Simulation summary

At the PET-OMat-S (machine-learned potential) level, a (010)-oriented surface of Ge₂BiSbTe₅ (Cm) (9.2 Å film) shows a surface energy of 0.13 J/m².
At the r2SCAN+SOC level, the (100) surface of RuCuAl4 (P4/nmm) (8.3 Å film) (remark: doubtful: it includes the strain energy of another functional's geometry) shows a surface energy of 1.35 J/m².
According to PET-OMat-S (machine-learned potential), a (110)-oriented surface of CuCoFe₂ (Pmmm) (8.3 Å film) has a surface energy of 1.97 J/m².
At the MEAM (force field) level, a (111)-oriented surface of Co (Fd-3m) (5.6 Å film) shows a surface energy of 1.85 J/m². Measurements on Co (phase not stated) find a mean surface energy of 1.95 J/m² (at melting point).
According to PET-OMat-S (machine-learned potential), the (100) surface of Zn5S2Se2Te (I-4m2) (4.0 Å film) has a surface energy of 0.23 J/m².
According to PBE, a (010)-oriented surface of Zn₂NCl (Pna2₁) (10.9 Å film) (remark: doubtful: it includes the strain energy of another functional's geometry) has a surface energy of 0.78 J/m².
According to LAK, the (010) surface of Ga2AlAs2Sb (Imm2) (4.1 Å film) (remark: doubtful: it includes the strain energy of another functional's geometry) has a surface energy of 0.52 J/m².
At the LDA level, a (001)-oriented surface of TiGeSi (P2/c) (9.1 Å film) (remark: doubtful: it includes the strain energy of another functional's geometry) shows a surface energy of 2.00 J/m².